{"formula": "Pb₂ZrHfO₆", "sg": "Pmm2", "case": "under uniaxial strain of +0.8% in the [001] direction", "xc": "PBE", "atomic volume [Å3/atom]": 15}
{"formula": "Zn2TiSnO6", "sg": "R3", "xc": "vdW-DF2", "remark": "doubtful", "hole effective mass (harmonic mean over directions) [m_0]": 2.918}
{"formula": "NbSnS₂Se₂", "case": "2D sheet", "xc": "PBEsol", "average nearest-neighbor distance [Å]": 2.523, "distance between the outermost atomic planes [Å]": 3.203, "a [Å]": 3.560, "lattice parameter b [Å]": 6.507, "average distance from the Nb site to its 6 nearest neighbors [Å]": 2.553}
{"formula": "LuSbBi", "sg": "C2", "xc": "SevenNet-0 (machine-learned potential)", "atomic volume [Å3/atom]": 28}
{"formula": "Ba₂MnHgS₄", "sg": "P4/mmm", "case": "strained +1.5% in shear between [100] and [001]", "xc": "PBE", "average nearest-neighbor distance [Å]": 2.581, "shortest center-to-vertex distance in the Hg coordination polyhedron [Å]": 2.402, "longest Hg bond length in the first coordination shell [Å]": 2.402}
{"formula": "TiNbO₄", "sg": "P-4m2", "case": "under 8 GPa pressure", "xc": "MACE-MPA-0 (machine-learned potential)", "atomic volume [Å3/atom]": 10}
{"formula": "Mg3Zn4O7", "sg": "Imm2", "case": "+2.25% shear strain between [010] and [100]", "xc": "PBEsol", "average nearest-neighbor distance [Å]": 1.968, "shortest center-to-vertex distance in the Mg coordination polyhedron [Å]": 1.962, "longest Mg bond length in the first coordination shell [Å]": 1.975}
{"formula": "SnGe", "sg": "I-4m2", "case": "+0.5% biaxial strain in the (110) plane", "xc": "GFN1-xTB (tight binding)", "elastic strain energy [meV per atom]": 0.632, "average in-plane normal stress (+ tensile, − compressive) [GPa]": 0.919}
{"formula": "AgCuAu₂Sn₂", "sg": "Cmcm", "case": "(001) biaxial strain, ε∥ = +2.4%, ε⊥ = 0", "xc": "r2SCAN", "DOS near EF (about ±0.4 eV) [states/eV per atom]": 0.327, "average in-plane normal stress (+ tensile, − compressive) [GPa]": 4.464}
{"formula": "MoTiSe₃Te", "sg": "P2₁/m", "case": "under uniaxial strain of +1% in the [100] direction", "xc": "LDA", "atomic volume [Å3/atom]": 21}
{"formula": "L12 triiron aluminide", "case": "spins antiparallel between neighbouring (111) planes", "xc": "LDA", "remark": "doubtful: it includes the strain energy of another functional's geometry", "relative energy vs. the run started from ferromagnetic order [meV per Fe atom]": 177.9}
{"formula": "RbKHgO2", "sg": "I4mm", "case": "-1.2% uniaxial strain along [001]", "xc": "PET-OMAD-S+D3(BJ) (machine-learned potential)", "elastic strain energy [meV per atom]": 0.680, "axial stress under uniaxial loading (tensile positive) [GPa]": -0.865}
{"formula": "LaH2F", "sg": "P4/mmm", "xc": "PBEsol", "ΔEf [eV atom⁻¹]": -1.4}
{"formula": "CaSnTi₂O₆", "sg": "Pmm2", "xc": "PBEsol", "remark": "doubtful", "conduction-band effective mass [m_0]": 1.05}
{"formula": "InSc3AlN5", "sg": "Cm", "xc": "vdW-DF", "conduction-band effective mass [m_0]": 0.53}
{"formula": "YScAlN₃", "sg": "Imm2", "xc": "MACE-MPA-0+D3(BJ) (machine-learned potential)", "ΔEf [eV atom⁻¹]": -1.6}
{"formula": "CdInGaO₄", "sg": "Imma", "case": "biaxially strained by -2.25% in the (100) plane", "xc": "SevenNet-0 (machine-learned potential)", "atomic volume [Å3/atom]": 13}
{"formula": "IrCo₃Si₄", "sg": "R3", "case": "biaxially strained by -2% in the (0001) plane", "xc": "PBE", "wavenumber of the lowest-lying optical phonon at the Brillouin zone centre (negative if imaginary) [cm^-1]": 142.3}
{"formula": "2H-barium manganite", "sg": "P6₃/mmc", "case": "biaxially strained by -1.5% in the (0001) plane", "xc": "PBEsol", "computed band gap [eV]": 0.0}
{"formula": "NaMn2InTe4", "sg": "I-42m", "case": "+4.5% uniaxial strain along [110]", "xc": "SevenNet-l3i5+D3(BJ) (machine-learned potential)", "elastic strain energy [meV per atom]": 4.055, "axial stress under uniaxial loading (tensile positive) [GPa]": 0.870}
{"formula": "Ga₂Al₂P₃As", "sg": "Amm2", "case": "under uniaxial strain of +2.4% in the [010] direction", "xc": "GFN1-xTB (tight binding)", "elastic strain energy [meV per atom]": 3.484, "axial stress under uniaxial loading (tensile positive) [GPa]": 2.123}
{"formula": "InGaSe₂", "sg": "P-6m2", "xc": "PBE+D3(BJ)", "remark": "without LO-TO splitting", "top zone-centre optical mode [cm^-1]": 296}
{"formula": "molysite (FeCl3)", "sg": "R-3", "case": "+3% uniaxial strain along [11-20]", "xc": "rVV10", "remark": "not the ground state", "average lateral strain [%]": -0.729}
{"formula": "WMoS₃Se", "sg": "P3m1", "case": "-3.6% uniaxial deformation along [0001], cell otherwise fixed", "xc": "PBE+D3(BJ)", "average nearest-neighbor distance [Å]": 2.420, "shortest center-to-vertex distance in the W coordination polyhedron [Å]": 2.401, "longest W bond length in the first coordination shell [Å]": 2.521}